Calculated properties

Compound  Symmetry  Theory  Density [g/cm³]  Energy above competing phases [meV/atom]  Cohesive energy [eV/atom]
monoclinic KMnO2  C2/m  r2SCAN+rVV10  4.09  18  4.54